Computed values

IrSbP [P2₁/c] by r2SCAN+SOC → ΔHf -0.6 eV atom⁻¹
Mg₃AuAg₂ [P4/mmm] by r2SCAN+SOC → ΔHf -0.4 eV atom⁻¹